LAK on r2SCAN geometries predicts that an O atom (bonded to 3 In and 1 Ga at 2.00 to 2.20 Å) in amorphous In-Ga-Zn-O (In:Ga:Zn = 3:2:1) (no defects, quench #2) (remark: such values missed their lab check; a learned potential made the glass) has a C_Q(¹⁷O) of 1.89 MHz.